At the GGA-PBEsol level, D022 NbPd3 ((100)-plane biaxial strain: +1.2%) shows a density of states within about 0.2 eV of the Fermi level of 0.470 states/eV per atom, a mean Fermi velocity of 4.552 10⁵ m/s, an energy relative to the unstrained cell of 3.258 meV/atom and a mean in-plane stress, positive in tension of 2.967 GPa.
According to r²SCAN, Hf2VC3 [P2/m] has a volume of 11.3 Å³ per atom.
At the rigid-ion Morse (force field) level, Mg2ZnO3 [I4/mmm] (+1.6% uniaxial deformation along [100]) shows an energy relative to the unstrained cell of 1.926 meV/atom and a uniaxial stress, positive in tension of 4.052 GPa.
According to GGA-PBE, Ga3AlN2Sb2 [Cmm2] has a calculated band gap of 0.00 eV.
According to PBE+D3(BJ), GaAlN2 [P3m1] has a volume of 11.1 Å³ per atom.
According to GGA-PBEsol, TiO2 [P4_2/nmc] (at a pressure of 7.5 GPa) has a density of 4.770 g/cm³, a mean distance to the nearest neighbour of 1.887 Å and a shortest distance from Ti to another atom of 1.887 Å. In the lab, TiO2 (rutile, P42/mnm) at ambient pressure shows a density of 4.24 g/cm³.
At the HSE06@PBE level, Ga2AlP3 [I-4m2] (+0.5% uniaxial deformation along [100]) shows a calculated smallest direct gap of 2.464 eV.
At the r²SCAN level, BaSr2MgGe2O8 [P-3m1] (lattice parameters set to BaSr2MgSi2O8 values) shows a lowest optical phonon at the zone centre (negative if imaginary) of -66.75 cm⁻¹.